Calculated properties

SnxS1−xO2 (x = 0.738) (P42/mnm), configurationally random alloy by r2SCAN (remark: The cell didn't keep the structure that is given, since its atoms lie 0.29 Å (rms) from their sites, so its values are those of a distorted form; Its mixing energy is beyond any such alloy's, so the calculation probably failed) => mean atomic volume 12.4 A^3/atom
MnSb2O6 (P-31m), (0001) surface, ending in half a plane of Mn over 3 O, from the bulk band edges by r2SCAN+U => E_vac − E_CBM 4.55 eV
AgMnPO4 (silver manganese phosphate) (P-1), (011) surface, terminated by 2 O over 2 O and Ag2MnP2, from the bulk band edges by r2SCAN+U => ionisation energy 5.79 eV
ScAgGe(0001) (P-62m), terminated by Ag3Ge2 over Sc3Ge and, on the other side, terminated by Sc3Ge over Ag3Ge2 by r2SCAN => average surface energy 1.69 J/m^2, mean tensile surface stress averaged over in-plane directions 1.1 N/m
Fe10Si(010) (C2/m), terminated by Fe10Si over Fe10Si by r2SCAN => work function 4.77 eV
Magnéli phase Ti6O11 (P-1), (010) surface, ending in O over TiO by r2SCAN+U => sphere-integrated magnetisation of the outermost titanium atoms 0.01 μB
W3Fe3N (Fd-3m), (100) surface, ending in half a plane of Fe2N2 over 2 Fe by r2SCAN => specific surface energy 2.91 J/m^2
monoclinic zirconia, (Ca_Zr–Si_Zr) defect complex by r2SCAN (remark: the host may rearrange around Ca_Zr–Si_Zr(0); the host may rearrange around Ca_Zr(0)) => association energy (Ca_Zr× + Si_Zr× -> (Ca_Zr–Si_Zr)×, positive means attraction) 1.26 eV
InGaZnO4 (IGZO) (P2/m), (W_In–Zn_Ga) defect complex, an ordered alloy by PBE0 => association energy (W_In•• + Zn_Ga′ -> (W_In–Zn_Ga)•, positive means attraction) 0.63 eV, association energy (W_In• + Zn_Ga′ -> (W_In–Zn_Ga)×, positive means attraction) 0.32 eV
AgHg2AlS4 (I-42m), V_Ag center, in the growth that favours it most by r2SCAN with HSE06 band edges (remark: further charges may be stable) => formation energy in the +1 charge state with the Fermi level at the valence band maximum 0.54 eV, formation energy in the -1 charge state with the Fermi level at the valence band maximum 1.24 eV
TlLaGeSe4 (Pbca), Sb_Ge center, in the growth that favours it most by r2SCAN+rVV10 with HSE06 band edges (remark: further charges may be stable) => formation energy in the +1 charge state with the Fermi level at the valence band maximum 0.05 eV, formation energy in the 0 charge state with the Fermi level at the valence band maximum 1.20 eV, formation energy in the -1 charge state with the Fermi level at the valence band maximum 2.22 eV
AlB2-type MgB2 (P6/mmm), B migration by the vacancy mechanism, path: the easiest by r2SCAN on a learned potential's paths => migration barrier Em 2.04 eV
Cs2PdH4 (P42/mnm), (100) surface, ending in H over Cs2PdH2, from the bulk band edges by r2SCAN+rVV10 => E_vac − E_CBM 1.49 eV
RuN2 (ruthenium dinitride) (Pnnm), (101) surface, terminated by N over Ru by r2SCAN => vertical relaxation of surface nitrogen (negative towards the centre of the slab) -0.12 angstrom
CrSn3Se6 (R3), (01-12) surface, ending in Se over Se and Sn by r2SCAN+rVV10 => work function 5.03 eV
monoclinic strontium zinc tungstate, H_i center by r2SCAN with HSE06 band edges (remark: The perfect crystal gains by a distortion that a defect or a carrier set off in another calculation, so it is probably unstable at 0 K, and these numbers are for the undistorted form) => unpaired electron count at charge +1 0.00, unpaired electron count at charge 0 1, unpaired electron count at charge -1 0.00
Ag2SiTe3 (Cc), V_Te center, site 4a at 0.39 0.42 0.11, in the growth that favours it most by r2SCAN+rVV10 with HSE06 band edges => formation energy with the Fermi level at midgap 1.11 eV
Mn5(TeO3)4Cl2 (P21/c) by r2SCAN+U+rVV10 => total magnetic moment per atom 0.22 Bohr magnetons per atom
PdTe1−xBix (x = 0.75) (P63/mmc), configurationally random alloy by r2SCAN => average Pd–Te nearest-neighbor distance 2.80 angstrom, average Pd–Bi nearest-neighbor distance 2.86 angstrom
SrCa2Se3 (P-3m1), interstitial H by r2SCAN+rVV10 with HSE06 band edges => photoluminescence linewidth at 300 K for recombination of a conduction-band electron with the defect in charge state 0 0.48 eV
Ba3As14 (P21/c), Se_As center, site 4e at 0.39 0.56 0.82 by HSE06 => donor level (+/0) above Ev 1.15 eV, donor level (+/0) below Ec 0.61 eV, acceptor level (0/-) above Ev 1.39 eV, acceptor level (0/-) below Ec 0.37 eV
ZnInAlO4(110) (Cmcm), terminated by ZnAl over O, from the bulk band edges by r2SCAN => ionisation energy 6.30 eV
Sr4AlRuO8(101) (Cmmm), terminated by Sr4AlRuO8 over Sr4AlRuO8, from the bulk band edges by HSE06 => E_vac − E_CBM 2.70 eV
Sr2CdI6 (P-31m) by r2SCAN+rVV10 => exfoliation energy (E_exf) 9.7 meV/Å^2, layer exfoliation energy (ΔE_exf) 58 meV atom⁻¹, interlayer binding energy for an energetically more favourable stacking 10.1 meV/Å^2